Calculated properties

rev-vdW-DF2 run on SiN(CH3)2 adsorbate on Mo(321) finished: net Bader charge on the adsorbate = -0.44 e, work function change on adsorption (one adsorbate per 1.11 nm²) = -0.62 eV, highest harmonic wavenumber of the adsorbate = 2999 cm-1
rev-vdW-DF2 run on NH2NH* on PhEt-covered Ru(0001) (1.3 PhEt nm⁻²), 1.59 nm² cell, PhEt: ethylbenzene finished: net Bader charge on the adsorbate = -0.31 e, work function change on adsorption = -0.41 eV, highest harmonic wavenumber of the adsorbate = 3344 cm-1
r2SCAN+rVV10 run on TaF5 on an otherwise clean Rh(111) surface, non-dissociative adsorption, θ = 1.01 nm⁻² finished: net Bader charge on the adsorbate = -0.33 e, work function change on adsorption = 0.81 eV
r2SCAN+rVV10 run on AlCl3 adsorbed on α-quartz SiO2(0001) with 9.7 geminal silanols per nm², coverage 0.70 per nm², intact finished: net Bader charge on the adsorbate = 0.03 e, vacuum level shift on adsorption = 0.61 eV
rev-vdW-DF2 run on CH3N(CH)CH adsorbed on Ir(111) finished: net Bader charge on the adsorbate = -0.07 e, work function change on adsorption (one adsorbate per 1.03 nm²) = -1.38 eV, highest harmonic wavenumber of the adsorbate = 3056 cm-1
rev-vdW-DF2 run on SiHI2 surface species on tetragonal MoSi2(110) with Mo and Si in the outermost layer (remark: some starts fell apart, so it may be short-lived) finished: net Bader charge on the adsorbate = -0.45 e, work function change on adsorption (one adsorbate per 1.25 nm²) = 0.17 eV, highest harmonic wavenumber of the adsorbate = 2040 cm-1
r2SCAN+rVV10 run on H2 adsorbed on hydroxylated monoclinic HfO2(-111), with 2.3 terminal OH and 2.3 bridging OH per nm², coverage 0.76 per nm², intact finished: net Bader charge on the adsorbate = 0.01 e, vacuum level shift on adsorption = -0.08 eV
r2SCAN+rVV10 run on ethanol on the clean Cu(111) surface, non-dissociative adsorption, θ = 1.14 nm⁻² finished: net Bader charge on the adsorbate = 0.00 e, work function change on adsorption = -1.06 eV